First-principles data

Cu2AgInTiSe4 [P-42m] by MACE-MPA-0 (machine-learned potential) → E_form -0.44 eV/atom
BaLaAgO4 [I4mm] by PBEsol (remark: doubtful: it relaxed to a cell whose proportions differ from the given one's by over 8%) → near-Fermi-level density of states (DOS, window half-width ≈ 0.4 eV) 0.227 states/eV per atom
SrIr2SnSb [P4/nmm] by r²SCAN → near-Fermi-level density of states (DOS, window half-width ≈ 0.2 eV) 0.539 states/eV per atom
Ir2Rh3Ni2 [P-1] by PBEsol → calculated band gap 0.00 eV